compound, space group, case, functional, result
monoclinic O2Zr, "P21/c, no. 14", "(Cl_O + Sr_Zr) complex, charge +3, at a 3-fold site of O, C1 symmetry, atom: the defect's Cl, with 4 O, 3 Zr and 1 Sr as neighbours", HSE06 at r2SCAN's lattice, "largest wavenumber from the one-atom partial Hessian (rest of the 72-site supercell frozen, one k-point) 494 1/cm"
wurtzite GaN, P63mc, "Al on Ga's site next to interstitial N, charge 0, C1 symmetry, atom: the defect's N, with 1 N, 1 Al and 1 Ga as neighbours", r2SCAN, highest local vibrational mode (LVM) frequency with only this atom allowed to move 976 1/cm; Einstein-oscillator wavenumber ν̃_E for one atom vibrating along its second-stiffest axis in an otherwise rigid lattice 680 1/cm; single-atom vibrational frequency in the softest direction with all other atoms frozen 261 1/cm
4H-SiC, P63mc, "Cl on C's site, 4H polytype, charge 0, Cs symmetry, atom: the defect's Cl, with 4 Si as neighbours", r2SCAN, highest local vibrational mode (LVM) frequency with only this atom allowed to move 299 1/cm; Einstein-oscillator wavenumber ν̃_E for one atom vibrating along its second-stiffest axis in an otherwise rigid lattice 285 1/cm; single-atom vibrational frequency in the softest direction with all other atoms frozen 239 1/cm
wurtzite AlN, "P63mc, no. 186", "(Be_Al + V_N) complex, charge +1, Cs symmetry, atom: the defect's Be, with 3 N as neighbours", RPBE at r2SCAN's lattice, highest local vibrational mode (LVM) frequency with only this atom allowed to move 696 1/cm